DFT results

Crystal	Space group	System	Functional	Result
RuCoAl$_2$ intermetallic	No. 123	(110) face, 4.1 Å thick film	DFT-r2SCAN	net magnetic moment 0.36 μB/atom
Mg3RuC4	Immm	-	r2SCAN+D3(BJ)	volume 10.9 Å³/atom